First-principles data

Within PW6B95-D3(BJ)//ωB97X-D3(BJ), the gas-phase silylation Ti(N(CH3)2)2Cl2 + Si2H6 → Ti(N(CH3)2)2(SiH3)Cl + SiH3Cl (remark: not checked against measurements) is found to have a reaction enthalpy at 298 K of 89.5 kJ/mol.
the gas-phase ligand exchange HfI4 + SiCl4 → HfClI3 + SiCl3I was studied in r2SCAN-D4//ωB97X-D3(BJ) (remark: not checked against measurements), where its reaction enthalpy at 298 K equals 3.4 kJ/mol.
Within ωB97M-V//ωB97X-D3(BJ), the formation of RhH(PH2)Cl3 from RhCl3 and PH3 by gas-phase oxidative addition (remark: this method missed its lab check on transition metals' reaction enthalpies; a ground state's spin is unsure; a species has a lower, rearranged form; the bond is only partly broken in the product) is found to have a reaction enthalpy at 298 K of -25.5 kJ/mol, a Gibbs energy of reaction at 100 °C and 1 bar of 29.0 kJ/mol, a Gibbs energy of reaction at 200 °C and 1 bar of 43.7 kJ/mol, a Gibbs energy of reaction at 300 °C and 1 bar of 58.2 kJ/mol and a Gibbs energy of reaction at 400 °C and 1 bar of 72.5 kJ/mol.
Within PBE0-D3(BJ)//ωB97X-D3(BJ), the ligand exchange Ti(N(CH$_3$)$_2$)4 + BCl$_3$ → Ti(N(CH$_3$)$_2$)3Cl + BCl$_2$N(CH$_3$)$_2$ in the gas phase (remark: not checked against measurements) is found to have a reaction enthalpy at 298 K of -174.0 kJ/mol.